{"formula": "CrAl₃", "sg": "P6₃/mmc", "case": "(0001) slab, film thickness 4.5 Å", "xc": "DFT-PBEsol", "work function Φ [eV]": 4.4}
{"formula": "WRu₃Al₂", "case": "(110)-oriented film, ~8 Å thick ({110} of the parent cubic lattice)", "xc": "DFT (LDA)", "work function Φ [eV]": 5.1}